Computed values

B2 TaRu (space group Pm-3m) / r²SCAN-L / density of states N(E) averaged over approximately E_F ± 0.4 eV: 1.367 states/eV per atom
Ba₄ZnAl (space group P4/mmm), neutral aluminum self-interstitial, 24-atom supercell / DFT-r2SCAN / density of states N(E) averaged over approximately E_F ± 0.4 eV: 0.890 states/eV per atom